First-principles data

formation of [WOF₃(H₂O)₂] and H₂O from [WOF₂(OH)(H₂O)₂] and HF in aqueous solution | ωB97M-V/SMD//B3LYP-D4 with no outer waters (remark: not checked against measurements, and ωB97M-V/SMD's mean absolute error on binding constants is 8.1 log units) | log10 of the equilibrium constant at 25 °C: 6.7 | standard Gibbs energy of reaction at 25 °C: -38.3 kJ/mol
clean Si-Co-Si trilayer-terminated CoSi₂(111), C atom (bonded to 2 H and 2 C) of intact adsorbed EtCOOH, coverage 0.91 per nm² | RPBE ΔSCF on r2SCAN+rVV10 geometries (remark: not checked against measurements; at best metastable, as a reacted form is lower; the hole is probably overscreened in this small cell; a charge-transfer final state, so the main line may lie higher) | core-level C 1s binding-energy shift (relative to C bonded to 2 H and 2 C in gaseous EtCOOH, after adding the adsorbate-free surface's work function): -0.18 eV
cubic SiC (silicon carbide) (F4̄3m, no. 216), (111) nanotwin three interplanar spacings thick, both faces together | HSE06 on r2SCAN geometries (remark: not checked against measurements) | fault energy: -12.4 mJ/m²
InAs (F-43m) with Sn replacing 3.12% of the In atoms (5.6×10²⁰ cm⁻³), periodic array of neutral dopants, at the undoped r2SCAN+rVV10 lattice, no spin-orbit coupling | HSE06 on r2SCAN geometries (remark: not checked against measurements) | shift of the valence band edge on doping (aligned at the host's cores): -0.042 eV | spectral weight kept by the valence band edge: 100 % | share of the valence band edge on Sn: 0.5 % | shift of the conduction band edge on doping (aligned at the host's cores): -0.119 eV | spectral weight kept by the conduction band edge: 97 % | share of the conduction band edge on Sn: 2.8 %
wurtzite-structure AlN containing 8.33 at.% magnesium and 8.33 at.% titanium relative to total cations, (0001) film at 0% biaxial strain, one quasi-random Al40Mg4Ti4N48 cell | r²SCAN (remark: not checked against measurements) | longitudinal sound speed along c at open circuit: 10.23 km/s
isolated neutral Fe–Pt atom pair, lowest electronic state found, relative to the separate atoms | scalar-relativistic r2SCAN (remark: not checked against measurements) | interaction energy (0.3 Å apart): 11052.2 eV | interaction energy (0.35 Å apart): 7303.8 eV | interaction energy (0.4 Å apart): 4943.9 eV | interaction energy (0.45 Å apart): 3462.4 eV | interaction energy (0.5 Å apart): 2492.1 eV | interaction energy (0.6 Å apart): 1341.9 eV
a-InGaZnO₄ model prepared by cooling at 3 K/ps, Ga atom (bonded to 4 O; 4.00 Å from the defect) at an O vacancy holding one H (charge -1; as H on metal; the missing O was bonded to 2 In and 1 Ga; nearest metals Ga at 1.5 Å, In at 1.8 Å, In at 2.3 Å, Zn at 3.1 Å and Zn at 3.2 Å) | LAK on r2SCAN geometries (remark: such values missed their lab check; a learned potential made the glass; it may ionize in a larger cell; metals trap two of the electrons, and in HSE06 such forms are almost never as stable as charge +1) | quadrupole coupling C_Q of ⁷¹Ga: 16.4 MHz
6-atom Mo cluster on bare Si0.5Ge0.5(100), with buckled dimers (p(2×2)), lowest form found, unreacted with the surface | HSE06+D3(BJ)//r2SCAN+rVV10 (remark: the same calculation in r2SCAN+rVV10 missed its lab check; may include a change of the surface itself; an atom lies within the surface; a larger cell may hold a lower, longer shape; rests on an intact structure that is metastable against reacting with the surface; the program warned about an electronic state) | binding energy per atom against isolated adatoms (positive if bound): 0.87 eV | binding energy per atom against free atoms (positive if bound): 4.46 eV
gaseous ZrCpF, name: (cyclopentadienyl)fluorozirconium | PBE0-D3(BJ)//ωB97X-D3(BJ) (remark: not checked against measurements) | vertical ionization energy: 6.16 eV | adiabatic ionization energy: 6.07 eV | vertical electron affinity: 0.61 eV
Al-terminated D513 Ni2Al3(0001) with a flat, clean surface, cut with its top layer 1.00 Å above the next (Ni) layer, primitive surface cell | LAK + Boltzmann transport (remark: the same calculation in r2SCAN missed its lab check on pure metals) | diffuseness 1 - p of electron scattering (share of drift momentum lost, 0 if specular): 0.081 | added resistivity times thickness per surface of a thick film: 1.52 μΩ cm nm | diffuseness 1 - p of electron scattering (share of drift momentum lost, 0 if specular) (before relaxation): 0.082 | added resistivity times thickness per surface of a thick film (if it were fully diffuse): 18.82 μΩ cm nm
aqueous reaction H9FN6Si4 (SMILES F[Si]12N[SiH]3N[SiH](N[SiH](N3)N1)N2) + H2O → H11FN6OSi4 (SMILES N[SiH]1N[SiH]2N[SiH](N1)N[Si](O)(F)N2), undissociated molecules at 1 mol/L in pure water, no explicit solvent | r2SCAN-D4/SMD//B3LYP-D4 (remark: checked against only a few measurements) | Gibbs energy of reaction at 25 °C: -98.9 kJ/mol
SiHF₃* → SiHF₂* + F* on the Si-terminated NiSi₂(111) surface | rev-vdW-DF2 | Si-F distance in the transition state (breaking bond): 1.81 Å | magnitude of the transition state's imaginary frequency (rigid slab): 158 cm-1 | net Bader charge on the adsorbate in the transition state: -0.42 e | zero-point correction to the forward barrier: -0.05 eV
α-AlF3(01-12) at its fivefold site, top Al atom (originally bonded to 5 F) carrying 1 NH3, 1.92 nm² cell | r2SCAN+rVV10 | Bader charge of the Al atom: 2.64 e | total Bader charge of the ligands: 0.05 e | outward displacement of the Al atom: 0.20 Å | length of the Al atom's shortest bond to the surface: 1.79 Å | number of the Al atom's remaining bonds to the surface: 5
dried amorphous SiO2, with strained, exposed Si and 1.4 free OH per nm², C atom (in C3H9Si; bonded to 3 H and Si; one of 3 alike) of reacted SiHMe3 (split into C3H9Si (on O) and H (on Si)), coverage 0.69 per nm² | HSE06 ΔSCF on r2SCAN+rVV10 geometries (remark: not checked against measurements; one small patch, and a learned potential made the glass; the surface is metastable, as it has a lower form; other products may be lower) | core-level C 1s binding-energy shift (relative to C bonded to 3 H and Si in gaseous SiHMe3): -0.27 eV
amorphous 2:3:1 indium-gallium-zinc oxide, Zn atom (neighbours O at 1.94, 1.94 and 1.98 Å; H at 1.62 Å; nearest metal Zn at 2.88 Å; 1.62 Å from the defect) at interstitial H (charge -1; as H on metal; nearest metals Zn at 1.6 Å, Ga at 1.9 Å, Zn at 2.3 Å, Ga at 2.8 Å and Ga at 3.0 Å) | r²SCAN (remark: not checked against measurements; a learned potential made the glass; usually not the lowest form at this charge; without the cell's charged background, about 0.2 eV higher per unit of positive charge; with the core hole its sign may differ) | initial-state Zn 1s binding-energy shift (relative to its element's mean in the defect-free film): 0.32 eV | initial-state Zn 1s binding-energy shift (relative to the same atom without the defect): 0.04 eV
aqueous reaction of H₃PO₄ with the Ga-silicate model cluster [Ga(OH)₃-OSi(OH)₃]⁻ to break the Ga-O bond, 3 further explicit waters, etchant at 1 mol/L, a path on which the metal first binds the new group | r2SCAN-D4/SMD//B3LYP-D4 (remark: this method missed its lab check; includes the metal's uptake of water; the metal may hold too few waters; forms with a further bridge, which can be much lower, were left out) | Gibbs energy of the reactant complex relative to the separated reactants (25 °C): -33.8 kJ/mol | Gibbs energy of the first transition state relative to the separated reactants (Ga-O forms, 25 °C): -8.7 kJ/mol | Gibbs energy of the first intermediate relative to the separated reactants (with the bond whole and a new group other than water on the metal, 25 °C): -50.2 kJ/mol | Gibbs energy of the second transition state relative to the separated reactants (H transfer, 25 °C): -24.4 kJ/mol | Gibbs energy of the second intermediate relative to the separated reactants (with the bond whole and a new group other than water on the metal, 25 °C): -24.9 kJ/mol | Gibbs energy of the product complex relative to the separated reactants (25 °C): -38.9 kJ/mol
vapor-phase exchange reaction of Si(CH₃)₃(N(CH₃)₂) with AlH₃ producing SiH(CH₃)₂(N(CH₃)₂) and AlH₂(CH₃) | CCSD(T)//ωB97X-D3(BJ) (remark: not checked against measurements) | reaction enthalpy at 298 K: 3.5 kJ/mol
activated complex through which PtCl₂(CO)₂ and BH₃ exchange ligands in the gas phase to form PtHCl(CO)₂ and BH₂Cl, singlet path | ωB97X-D3(BJ) | B-Cl distance (forming bond): 2.00 Å | B-Cl Mayer bond order (forming bond): 0.68
CCHCHCCCO adsorbed on the Rh (211) facet | r2SCAN+rVV10//rev-vdW-DF2 (remark: the same calculation in rev-vdW-DF2 missed its lab check; the slab's lower magnetic state isn't used) | formation energy (against CH4(g), H2O(g) and H2(g)): 7.29 eV
cubic Si (silicon) (Fd3̄m, no. 227), Mg_Si at a Lomer edge dislocation, Burgers vector 1/2⟨110⟩, line along ⟨110⟩, glide plane (001), core structure: 5/7 ring, one defect per 15.4 Å of line | r²SCAN (remark: not checked against measurements; the crystal between the cell's cores is strongly sheared) | transition level above the bulk valence band (-1/-2, at the core): 0.46 eV | transition level above the bulk valence band (+1/0, in the bulk): 0.08 eV | transition level above the bulk valence band (0/-1, in the bulk): 0.28 eV | transition level above the bulk valence band (-1/-2, in the bulk): 0.60 eV
AlH₂(acac)* on Ru(0001), acac: acetylacetonate | rev-vdW-DF2 | longest Al-H bond length within the adsorbate: 1.89 Å
a free-standing (100) film of 6 cation layers cut from polar orthorhombic (Pca21) Hf0.5Zr0.5O2, polar axis c, Hf and Zr in alternate planes, with 2 × (O added as a peroxide) on each face per 26 Å² cell | one-shot HSE06 on r2SCAN+rVV10 orbitals and geometries (remark: not checked against measurements; the k-mesh can miss a band edge) | ionisation energy (polarization's positive face): 8.66 eV | ionisation energy (polarization's negative face): 8.81 eV | electron affinity (polarization's positive face): 4.02 eV | electron affinity (polarization's negative face): 4.17 eV | calculated band gap (counting any surface states): 4.64 eV
interstitial metal atom, Cd, in organosilicate low-k dielectric (SiCOH) with [CH3]/[Si] = 2/3, charge 0, mean over cells' lowest sites | r2SCAN+rVV10 on r2SCAN geometries (remark: not checked against measurements; the glass is a bond-switching model) | solution energy (against bulk Cd): 1.03 eV | solution energy (against a free Cd atom): -0.30 eV
baddeleyite-type hafnia, substitutional C on the O site adjacent to substitutional Ta on the Hf site, charge -2, at a 4-fold site of O, C1 symmetry, atom: the defect's C, with 1 Ta, 3 Hf and 2 O as neighbours | r²SCAN | on-site force constant (stiffest axis, with all other atoms held): 27.7 eV/Å² | on-site force constant (middle axis, with all other atoms held): 18.5 eV/Å² | on-site force constant (softest axis, with all other atoms held): 14.6 eV/Å²